DFT results

According to r2SCANh, In₃Cu₅O₄ (C2) ((001)-plane biaxial strain: +2%, cell clamped out of plane) (remark: doubtful) has a theoretical smallest direct gap of 0.638 eV.
At the DFT-PBEsol level, In₂Ga₃As₅ (C2) (remark: doubtful: the gap is so narrow that the bands may be crossed or inverted) shows a theoretical smallest direct gap of 0.033 eV. In the lab, Ga0.6In0.4As (alloy, F-43m) shows a band gap of 0.9 eV (polycrystal, direct, n-type, extrapolated to 0 K, optical absorption).
At the GW (G₀W₀@PBE) level, indium(III) fluoride (InF₃) (R-3c) shows a theoretical smallest direct gap of 7.470 eV. Experiment gives it a band gap of 8.2 eV.
At the GW (G₀W₀@PBE) level, GaAlN2 (R-3m) shows a theoretical smallest direct gap of 4.192 eV.
According to DFT-r2SCAN, mercuric telluride (HgTe) (P3₂21) (+0.5% (0001) biaxial strain) has a theoretical smallest direct gap of 1.167 eV. Measurements on unstrained HgTe (F-43m) find a band gap of 0.0 eV (300 K).
According to HSE03, Ir₂Cl₃Br₃ (Pm) has a theoretical smallest direct gap of 2.275 eV.
At the HSEsol level, a 2D form of As₂SeTe₂ (remark: doubtful) shows a theoretical smallest direct gap of 1.421 eV.
According to DFT-r2SCAN, NaAgN₂O₄ (Cm) has a theoretical smallest direct gap of 2.144 eV.